DFT results

We ran HSE06 hybrid DFT on GaSn$_2$Ge [#122] and found that its theoretical band-gap energy is 0.0 eV.